Simulation summary

## AcIrIn5 [P4/mmm]
r²SCAN results
density: 9.28 g/cm³
energy above competing phases: -7 meV/atom
cohesive energy: 3.70 eV/atom
states at Fermi level: 0.33 per eV per atom

## TlNi2Se3 [R-3m]
r²SCAN+rVV10 results
remark: without LO-TO splitting
highest zone-center phonon frequency: 297 cm-1

## rubidium cyanate [Ima2]
r²SCAN+rVV10 results
density: 3.02 g/cm³
energy above competing phases: -7 meV/atom
cohesive energy: 5.16 eV/atom

## Zn2(SeO3)Cl2 [P21/c]
HSE results
calculated least direct gap: 5.67 eV